DFT results

Formula & Space group & Method & Remark & Enthalpy of formation [eV atom⁻¹] \\
\hline
Pd$_{2}$Sn$_{2}$Te$_{5}$Se$_{3}$ & P1, #1 & LDA & doubtful: it includes the strain energy of another functional's geometry & -0.18 \\
Na$_{2}$ZnPH & P2$_{1}$/m, #11 & PET-MAD-S 1.6 (machine-learned potential) & - & -0.43 \\
MgCdZnSeS$_{2}$ & C2, #5 & PET-OMat-S (machine-learned potential) & - & -0.92 \\
Zn$_{2}$CdHgTe$_{2}$Se$_{2}$ & C2, #5 & PBEsol+D3 & doubtful: it includes the strain energy of another functional's geometry & -0.30 \\